1. Sn_Ru at the Σ3 (112)[1-10] STGB in CsCl-type RuAl, substituting on the most open Ru site, one solute atom per 0.87 nm²: r²SCAN (remark: not checked against measurements; the host has moments that may be an artifact) segregation energy from a substitutional site in bulk RuAl (negative if bound) -0.25 eV